Calculated properties

[r2SCAN+SOC] MoMnFeZn (space group F-43m, No. 216), using the MoMnFeAl cell parameters (remark: doubtful): calculated energy band gap = 0.00 eV
[r2SCAN meta-GGA] Mn4N (space group Pm-3m), -1.6% uniaxial strain along [111]: calculated energy band gap = 0.00 eV
[PBEsol+D3] Hg3ZnS2Se2 (space group Cmm2): calculated energy band gap = 0.00 eV
[HSE06 hybrid DFT] NiCuAl2 (space group Cmme, No. 67): calculated energy band gap = 0.00 eV